initially bare TiN(100), then modified (N replaced by 3 Cl: 2.8 per nm²), recoil ejection of TiCl2 from the surface, kick along the outward normal to the group TiCl2 as a whole with ligands that it shared with its neighbours, which has 3 Ti-N and 5 Cl-Ti bonds to the surface and whose Ti lies 2.69 Å below the highest atom, 0.71 nm² cell at 0 K, one trajectory after a recoil of 11.29 eV | r²SCAN molecular dynamics | potential energy gained by the system at time 376.16 fs: 7.00 eV
rearranged form of bare monoclinic HfO2(001), then modified (O replaced by S: 8.5 per nm²), recoil ejection of HfS from the surface, kick along the outward normal to the group HfS as a whole with ligands that it shared with its neighbours, which has 2 Hf-O, 3 Hf-S and 1 S-Hf bonds to the surface and whose Hf lies 1.38 Å below the highest atom, 1.06 nm² cell at 0 K, one trajectory after a recoil of 15.58 eV | r²SCAN molecular dynamics | potential energy gained by the system at time 14.91 fs: 1.67 eV | potential energy gained by the system at time 30.39 fs: 3.05 eV | potential energy gained by the system at time 47 fs: 4.45 eV | potential energy gained by the system at time 61.85 fs: 5.75 eV | potential energy gained by the system at time 82.85 fs: 7.10 eV | potential energy gained by the system at time 103.84 fs: 8.12 eV